Task: estimate the r²SCAN+rVV10 result for the reaction O-InMe2* + tBuOH → O-InMe(OtBu)* + CH4 (co-reactant's ligand exchange; following O-H* + InMe3 → O-InMe2* + CH4; the grafted In is bonded to one O and one OH of the surface) on α-cristobalite SiO2(101) with 4.9 single silanols per nm² (1.63 nm² cell) (remark: this method missed its lab check on barriers).
Answer: activation energy from the adsorbed state 1.21 eV, relative energy of the TS (separated reactants = 0) 0.13 eV and activation barrier for the reverse reaction, starting from the adsorbed products 1.43 eV

Task: estimate the r²SCAN+rVV10 result for the reaction O-H* + O-GaEt2* → (O)2GaEt* + C2H6 (later ligand exchange; following O-H* + GaEt3 → O-GaEt2* + C2H6; the grafted Ga is bonded to one O and one OH of the surface) on hydroxylated bixbyite In2O3(111) with 3.4×10¹⁴ cm⁻² bridging OH groups (surface supercell of 1.78 nm²).
Answer: zero-point vibrational energy correction to the barrier height -0.14 eV and change in zero-point energy on reaction to the separated products -0.05 eV

Q: What does HSE06 at r²SCAN's lattice give for H_i–Vac_Sc in cubic O3Sc2 in #206 (charge -2, C1 symmetry, local vibrational mode: the 3rd highest of 3, a bend or wag of H across its bond to O)?
A: The harmonic vibrational wavenumber is 787 1/cm.

Task: estimate the r²SCAN result for an O atom (bonded to 1 In, 1 Ga and 1 Zn; 3.24 Å from the defect) at interstitial H (charge -1; as H on metal; nearest metals Zn at 1.6 Å, Zn at 1.8 Å, Zn at 2.7 Å, Zn at 3.0 Å and Ga at 3.1 Å) in amorphous In-Ga-Zn oxide (In:Ga:Zn = 1:1:4) (remark: not checked against measurements; a learned potential made the glass; usually not the lowest form at this charge; without the cell's charged background, about 0.2 eV higher per unit of positive charge; with the core hole its sign may differ).
Answer: O 1s BE shift (initial state only) vs. mean O BE of the defect-free film -0.03 eV and change in the atom's initial-state O 1s binding energy on introducing the defect 0.05 eV

Task: estimate the HSE06 on r²SCAN geometries result for an O atom (bonded to 3 In; 3.79 Å from the defect) at an O vacancy holding one H (charge +1; as H on metal; the missing O was bonded to 3 In; nearest metals In at 2.1 Å, In at 2.2 Å, In at 2.9 Å, In at 3.7 Å and In at 3.7 Å) in amorphous mixed oxide of indium, gallium and zinc in the atomic proportions 4:1:1 (remark: such values missed their lab check; a learned potential made the glass).
Answer: C_Q(¹⁷O) 5.75 MHz

Q: What does RPBE give for N transport along the Σ9 (221) symmetric [1-10]-tilt grain boundary in face-centered cubic Ir (remark: the same calculation in r2SCAN missed its lab check)?
A: The ΔE for moving the solute from its most stable bulk Ir site to the segregation site (negative = downhill) is -1.08 eV.

Task: estimate the HSE result for O_i–Ge_La in hexagonal La2O3 in #164 (charge +2, spin 1/2, about C1 symmetry, nucleus: O with 1 Ge at 1.77 Å and 3 La at 2.64 to 2.65 Å, 2.71 Å from the atom with the most spin).
Answer: ¹⁷O principal hyperfine coupling constant (smallest in magnitude) 0.43 MHz, oxygen-17 hyperfine interaction tensor eigenvalue with the middle absolute value 0.74 MHz, largest-magnitude principal value of the ¹⁷O hyperfine tensor -10.5 MHz and core-polarization contribution to the ¹⁷O isotropic hyperfine coupling constant 2.80 MHz

Task: estimate the B3LYP-D4/C-PCM result for the third transition state in the aqueous cleavage of the Si-N bond of Si(OSiH3)3-NHSiH3 (a cluster model of silicon oxynitride) by H2PO4⁻ (3 further explicit waters, etchant at 1 mol/L, associative path; at this point: Si-N breaks).
Answer: internuclear distance of the scissile Si–N bond to the leaving group 2.444 Å and imaginary frequency magnitude 126 1/cm

Task: estimate the transition-state theory on r²SCAN+rVV10 result for the etch step *RuO2Cl + *Cl → RuO2Cl2(g) (the Ru is an adatom, and takes Cl from the terrace) on Ru(10-10) with 6.5 Cl per nm² on its terrace (0.92 nm² cell) (remark: not checked against measurements; a higher saddle may lie on the way; r2SCAN+rVV10's magnetism here may be an artefact; the products lie above the transition state; the saddle may be that of another motion).
Answer: log10(k [s⁻¹]) of the activated step at 25 °C -0.5, log10(k [s⁻¹]) of the activated step at 250 °C 5.1 and log10(k [s⁻¹]) of the activated step at 600 °C 8.1

Task: estimate the DD-r²SCAN result for Vac_N–Hf_Al in AlN (ground-state configuration in each charge state) (remark: not checked against measurements).
Answer: lowest principal value of the elastic dipole tensor for q = +1, EF = E_VBM (positive = expansive) 3.2 eV, intermediate principal value of the elastic dipole tensor (positive = expansive) for charge state +1, Fermi level at the VBM 8.7 eV and P1 in the +1 charge state for EF = Ev (elastic dipole principal values ordered P1 ≥ P2 ≥ P3, positive for dilatation of the crystal) 10.4 eV

Task: estimate the r²SCAN result for a Zn atom (bonded to 5 O; to 6 O without the defect; 3.68 Å from the defect) at an O vacancy holding two H (charge +2; as one H on metal and a hydroxyl; the missing O was bonded to 1 In and 2 Zn; nearest metals Zn at 1.9 Å, Zn at 2.0 Å, In at 2.1 Å, In at 3.3 Å and Ga at 3.4 Å) in amorphous mixed oxide of indium, gallium and zinc in the atomic proportions 3:1:2 (remark: such values missed their lab check; a learned potential made the glass).
Answer: C_Q(⁶⁷Zn) 14.9 MHz and asymmetry ηQ of the quadrupole coupling tensor 0.27

Q: What does r²SCAN+rVV10//rev-vdW-DF2 give for the elementary step cyclo[CH(O)CHCHCHCHCH]* + O* -> cyclo[CCHCH(O)CHCHCH]* + OH* on the W(110) surface (remark: not checked against measurements)?
A: The reaction energy relative to isolated adsorbed species, without coadsorbate interactions is 0.76 eV.

Task: estimate the r²SCAN result for Ir_Si in zinc-blende GeSi (ordered-alloy cell, N↑ − N↓ equivalent to 1 μB with defect charge 0 and 0 μB with defect charge -1) (remark: the same atoms are lower as another defect; the spin is unsure).
Answer: ΔQ (0/-1) 2.99 amu^½ Å and max. atomic displacement, 0/-1 0.13 Å

Task: estimate the PBEsol on HSE06 geometries result for H_i–Sr_Hf in baddeleyite-type HfO2 (charge 0, spin 1/2, about C1 symmetry, nucleus: Hf with 7 O at 2.03 to 2.28 Å, 3.91 Å from the atom with the most spin) (remark: this charge is never the stable one).
Answer: spin density integrated over the atom's Voronoi cell 0.008 electrons

Task: estimate the RPBE on rescaled r²SCAN geometries result for cleavage on the (210) plane of TiC in Fm-3m (with a stepped cut in a cell of 4.33 × 9.68 Å) (remark: not checked against measurements; may depend on the slab's thickness).
Answer: relaxed W_sep (two-surface total, lowest-energy r2SCAN geometry found) 4.39 J/m2

Task: estimate the optB88-vdW//rev-vdW-DF2 result for CCHCHCHCCHCHC* dissociation into CHCHCCHCHC* and CHC* on Pt(111) (remark: the same calculation in rev-vdW-DF2 missed its lab check).
Answer: activation energy from the adsorbed reactant 1.21 eV

Task: estimate the r²SCAN result for an O atom (bonded to 3 In and 1 Zn; 3.32 Å from the defect) at interstitial H (charge +1; as a hydroxyl; nearest metals In at 2.7 Å, Zn at 2.7 Å, In at 2.8 Å, In at 2.9 Å and In at 3.2 Å) in a-InZnO (In:Zn = 5:1) (remark: not checked against measurements; a learned potential made the glass; includes a lasting rearrangement of the glass; without the cell's charged background, about 0.2 eV higher per unit of positive charge; with the core hole its sign may differ).
Answer: O 1s BE shift (initial state only) vs. mean O BE of the defect-free film -0.10 eV and change in the atom's initial-state O 1s binding energy on introducing the defect 0.03 eV

Task: estimate the harmonic transition-state theory on rev-vdW-DF2 result for CH3OH(a) → CH3(a) + OH(a) on Rh(111) precovered with 3.0 × 10¹⁴ CH2CHCH2/cm² (A = 1.01 nm²) (remark: this method missed its lab check on clean surfaces' barriers; a lower path, on which other bonds change too, may exist).
Answer: log10 k_fwd (s⁻¹) at 200 °C -8.4, log10 k_fwd (s⁻¹) at 300 °C -4.9, log10 k_fwd (s⁻¹) at 400 °C -2.4, log10 of the reverse rate constant in s⁻¹ at 300 °C, per site at unit coverages -5.6 and log10 of the reactive sticking coefficient at 300 °C, neglecting site blocking by the layer -15.9

Q: What does r²SCAN give for a Zn atom (bonded to 4 O; 3.79 Å from the defect) at an O vacancy holding two H (charge 0; as two H on metals; the missing O was bonded to 4 Zn; nearest metals Zn at 1.8 Å, Zn at 2.1 Å, Zn at 2.4 Å, Zn at 2.8 Å and Ga at 3.4 Å) in amorphous mixed oxide of indium, gallium and zinc in the atomic proportions 1:3:6 (remark: not checked against measurements; a learned potential made the glass; with the core hole its sign may differ)?
A: The Zn 1s BE shift (initial state only) vs. mean Zn BE of the defect-free film is 0.06 eV and the change in the atom's initial-state Zn 1s binding energy on introducing the defect is 0.12 eV.

Task: estimate the HSE result for W_Ga in monoclinic GaInO4Zn in #10 (Ga and Zn ordered in rows, charge +2, spin 1/2, about Cs symmetry, nucleus: W with 5 O at 1.84 to 2.11 Å, part of the defect and with the most spin) (remark: transition-metal guests' couplings missed their lab check; sensitive to the k-mesh; much of the isotropic part may be the PAW potential's error; the PAW potential made test molecules' isotropic parts too large; the orbital term is left out, and may be large; the isotropic part lacks core polarization; in a test radical the isotropic part was over 25% off the all-electron value).
Answer: isotropic hyperfine parameter a for ¹⁸³W -144 MHz

Task: estimate the rev-vdW-DF2 result for Si3H8 adsorbed on Si-terminated IrSi(011) (axes b < a < c) precovered with 4.4 PF3 per nm² (A = 1.57 nm²).
Answer: net Bader charge of the adsorbate 0.05 e, ΔWF on adsorption 0.04 eV and largest harmonic frequency of the adsorbed species 2162 1/cm

Task: estimate the r²SCAN result for Nb on Ga's site in zinc-blende GaP in F-43m (net spin 1 μB at charge +1 and 2 μB at charge 0) (remark: such values missed their lab check).
Answer: energy released on relaxing charge state +1 from the equilibrium geometry of charge state 0 to its own 0.11 eV, Huang–Rhys factor S for relaxation in charge state +1 from the geometry of charge state 0 3.9, ħω_eff, charge state q = +1, along the +1/0 configuration coordinate 24 meV, energy released on relaxing charge state 0 from the equilibrium geometry of charge state +1 to its own 0.11 eV, Huang–Rhys factor S for relaxation in charge state 0 from the geometry of charge state +1 3.8 and ħω_eff, charge state q = 0, along the +1/0 configuration coordinate 25 meV

Task: estimate the r²SCAN result for H_i–Si_Ga in AsGa (ground-state configuration in each charge state).
Answer: lowest principal value of the force dipole tensor at defect charge q = 0 (positive when it dilates the crystal) -1.1 eV, median of the three elastic dipole tensor eigenvalues for the defect with charge 0 (positive when the crystal tends to expand) 0.1 eV and elastic dipole tensor, max. principal value (q = 0, > 0 for expansion) 0.1 eV

Q: What does r²SCAN give for Vac_Si–P_Si in zircon (O4SiZr) (charge 0, Cs symmetry, atom: the defect's O, with 1 O and 2 Zr as neighbours)?
A: The ωE (stiffest axis, all other atoms clamped) is 880 1/cm, the Einstein wavenumber along the intermediate principal axis (all other atoms fixed) is 379 1/cm and the lowest vibrational wavenumber from the single-atom partial Hessian (all other atoms frozen) is 218 1/cm.